Q: What does r²SCAN+rVV10 give for a hexagonal ScB₂ (10-11)/rock-salt TbAs (100) junction?
A: The work of separation is 1.61 J/m², the shortest distance across is 2.17 Å and the contact potential is -0.210 eV.

Q: What does r²SCAN+rVV10 give for a cubic RuAl (110)/hcp Er (0001) junction, coincidence cell 2?
A: The work of separation is 3.96 J/m², the shortest distance across is 2.69 Å and the contact potential is 1.46 eV.

Q: What does r²SCAN+rVV10 give for a rhombohedral RbLaO₂ (10-14)/cubic GaP (110) junction?
A: The work of separation is 0.661 J/m², the shortest distance across is 1.85 Å and the interface dipole is -2.12 eV.

Q: What does r²SCAN+rVV10 give for an orthorhombic Ba₂PdF₆ (100)/chalcopyrite ZnSnSb₂ (100) junction?
A: The work of separation is 0.534 J/m², the shortest distance across is 1.97 Å and the interface dipole is -0.235 eV.

Task: estimate the r²SCAN+rVV10 result for I41/a SrZnF4(001) on F-43m GaP(100).
Answer: work of separation 0.996 J/m², shortest distance across 2.07 Å and interface dipole -1.82 eV

Task: estimate the r²SCAN+rVV10 result for a half-Heusler TaRuSb (110)/cubic RbMnF₃ (110) junction, coincidence cell 2.
Answer: work of separation 1.40 J/m², shortest distance across 2.03 Å and interface dipole 0.554 eV

Q: What does r²SCAN+rVV10 give for a fluorite-type PrH₂ (110)/L12 ScRh₃ (110) junction?
A: The work of separation is 3.57 J/m², the shortest distance across is 1.71 Å and the contact potential is -2.64 eV.

Task: estimate the r²SCAN+rVV10 result for Fm-3m Ni(110) on Pnma SrY2O4(100), fit 3 (remark: this method failed a lab check: work of separation).
Answer: work of separation 1.27 J/m²

Task: estimate the r²SCAN+rVV10 result for a face-centered cubic Ag (111)/rhombohedral RbLaS₂ (10-14) junction, coincidence cell 2 (remark: this method failed a lab check: work of separation).
Answer: work of separation 0.684 J/m²

Q: What does r²SCAN+rVV10 give for a hexagonal TaS₂ (0001)/orthorhombic GeSe (100) junction (remark: this method failed a lab check: work of separation)?
A: The work of separation is 0.437 J/m².

Q: What does r²SCAN+rVV10 give for a tetragonal Ba₂Nb₅O₉ (001)/cubic TiN (100) junction?
A: The work of separation is 2.70 J/m², the shortest distance across is 2.09 Å and the contact potential is 0.463 eV.

Task: estimate the r²SCAN+rVV10 result for P63/mmc BN(0001) on I-42d CuGaS2(101).
Answer: work of separation 0.268 J/m², shortest distance across 3.12 Å and interface dipole -0.255 eV